r²SCAN gives orthorhombic Sc₅MnRh₆ [Immm] a volume of 16.1 Å³/atom.

r²SCAN predicts that orthorhombic Ca₄Mn₂O₇ [Cmce] has a volume of 12.3 Å³/atom.